Calculated properties

| Compound | Symmetry | Functional | Remark | Formation energy [eV atom⁻¹] |
|---|---|---|---|---|
| NaLiGa8 | C2/m | PET-MAD-S 1.6 (machine-learned potential) | - | -0.2 |
| Sn3CdS4 | #99 | rev-vdW-DF2 | - | -0.4 |
| Ta3Nb2 | #139 | r²SCAN | - | 0.0 |
| IrSeTe | Pmn21 | PBE | - | -0.2 |
| Sn7Si3 | #44 | PBEsol | - | 0.2 |
| NbScCa2O6 | #123 | SevenNet-0 (machine-learned potential) | - | -3.0 |
| Al2TeSe | #160 | r2SCAN+rVV10 | doubtful: it includes the strain energy of another functional's geometry | -0.6 |
| NbZrSrBaO6 | #216 | SevenNet-0 (machine-learned potential) | - | -3.0 |
| Cr2SbTe2 | P63/mmc | r²SCAN | doubtful: it includes the strain energy of another functional's geometry | -0.3 |
| W3Ta3C4 | #156 | PBE | - | -0.3 |
| SnGeSb2Te5 | #160 | vdW-DF-cx | doubtful: it includes the strain energy of another functional's geometry | -0.2 |
| MgPd2Sr2 | #15 | rev-vdW-DF2 | doubtful: it includes the strain energy of another functional's geometry | -0.5 |
| SbAlSe2Te | #160 | PET-OMAD-S+D3(BJ) (machine-learned potential) | - | -0.4 |
| Na2OsSe4 | P-62m | r2SCAN+rVV10 | doubtful: it includes the strain energy of another functional's geometry | -0.4 |
| Hf2ZrNbO8 | Pmm2 | revPBE | doubtful: it includes the strain energy of another functional's geometry | -2.9 |
| HfZrSi2 | #26 | PW91 | doubtful: it includes the strain energy of another functional's geometry | -0.9 |